Calculated properties

compound & symmetry & case & functional & theoretical bandgap [eV] & experiment \\
\hline
HfZr5Si2O16 & I-4m2 & - & LAK & 4.42 & - \\
rhombohedral antimony (0001) & - & 3.7 Å film & PBE & 0.86 & bulk Sb (amorphous): band gap = 0.1 eV \\
AlBNP & P3m1 & (11-20) surface, 7.9 Å film & r²SCAN & 2.08 & - \\
rock-salt zirconium carbide (110) & - & 8.3 Å film & PBE & 0.00 & - \\